Simulation summary

RbWSbO6 in Ima2 by r²SCAN => r2SCAN-calculated gap in the absence of spin-orbit effects 3.39 eV
Na2AgNbSe4 in I-42m by r²SCAN => r2SCAN-calculated gap in the absence of spin-orbit effects 1.20 eV
LiBaBO3 in P21/c by r²SCAN => r2SCAN-calculated gap in the absence of spin-orbit effects 5.05 eV
K2NaZn2H5C4O14 in P2_1/c by r²SCAN => r2SCAN-calculated gap in the absence of spin-orbit effects 5.07 eV
Ca2MgBr6 in C2/m by r²SCAN => r2SCAN-calculated gap in the absence of spin-orbit effects 4.93 eV
Li2AuPS4 in I-4 by r²SCAN => r2SCAN-calculated gap in the absence of spin-orbit effects 2.33 eV
Lu(OH)3 in R-3 by r²SCAN => r2SCAN-calculated gap in the absence of spin-orbit effects 5.14 eV
SrCa5P4 in C2/m by r²SCAN => r2SCAN-calculated gap in the absence of spin-orbit effects 0.84 eV
AuS (gold monosulfide) in C2/m by r²SCAN => r2SCAN-calculated gap in the absence of spin-orbit effects 0.15 eV
TlPb2BrCl4 in C2/m by r²SCAN => r2SCAN-calculated gap in the absence of spin-orbit effects 3.18 eV
SrAgSeF in P4/nmm by r²SCAN => r2SCAN-calculated gap in the absence of spin-orbit effects 1.55 eV
Rb2CuCl5 in I4mm by r²SCAN => r2SCAN-calculated gap in the absence of spin-orbit effects 0.44 eV
BaAgPoF in P4/nmm by r²SCAN => r2SCAN-calculated gap in the absence of spin-orbit effects 1.40 eV
C14H9ClN4O2 in P21 by r²SCAN => r2SCAN-calculated gap in the absence of spin-orbit effects 2.17 eV
FrGaSeS in P-1 by r²SCAN => r2SCAN-calculated gap in the absence of spin-orbit effects 3.13 eV
BaAuSeF in Cmme by r²SCAN => r2SCAN-calculated gap in the absence of spin-orbit effects 1.99 eV
AlBr2Cl in Amm2 by r²SCAN => r2SCAN-calculated gap in the absence of spin-orbit effects 3.67 eV
AgMgAlF6 in P-31c by r²SCAN => r2SCAN-calculated gap in the absence of spin-orbit effects 3.54 eV
LiScTiO4 in Imma by r²SCAN => r2SCAN-calculated gap in the absence of spin-orbit effects 2.98 eV
Tl3SbS3 in R3m by r²SCAN => r2SCAN-calculated gap in the absence of spin-orbit effects 1.63 eV [experimental value: band gap 1.8 eV]
MgSnP14 in Pnma by r²SCAN => r2SCAN-calculated gap in the absence of spin-orbit effects 1.58 eV
LaHTe in P-6m2 by r²SCAN => r2SCAN-calculated gap in the absence of spin-orbit effects 2.12 eV
BaSrTeSe in R3m by r²SCAN => r2SCAN-calculated gap in the absence of spin-orbit effects 2.05 eV
C16H10N4 in P-1 by r²SCAN => r2SCAN-calculated gap in the absence of spin-orbit effects 1.94 eV